{"compound": "ZrSnSe4", "space_group": "#13", "system": "2D sheet, 2 ML", "method": "r2SCAN+D3(BJ)", "theoretical energy band gap [eV]": 0.7}